First-principles data

clean Cu(111) surface, surface Cu atom (bonded to 9 Cu, and to I of the adsorbate; level with the adsorbate-free surface's top heavy atom; one of 4 alike) beside intact adsorbed SiH2I2, θ = 1.14 nm⁻² | r2SCAN ΔSCF on r2SCAN+rVV10 geometries (remark: its lab check passed, but had no case like this; partly dissociated, with a bond stretched by over 18%; at best metastable, as a reacted form is lower) | Cu 2p3/2 BE (vs. E$_F$, one-point calibration to experiment): 932.72 eV | XPS chemical shift of Cu 2p3/2 from the substrate component: -0.08 eV | Cu 2p3/2 initial-state shift vs. the substrate line: -0.21 eV | relaxation contribution to the Cu 2p3/2 chemical shift with respect to the substrate peak: 0.13 eV